monoclinic O6Sc3Y [P2_1/m, No. 11] by r2SCAN → ρ 4.61 g/cc, energy relative to the most stable decomposition products 42 meV atom⁻¹, energy of cohesion 7.15 eV per atom
Ti2RuSi [R-3m] by r2SCAN → ρ 6.24 g/cc, energy relative to the most stable decomposition products 209 meV atom⁻¹, energy of cohesion 5.73 eV per atom, density of states at the Fermi level 0.46 per eV per atom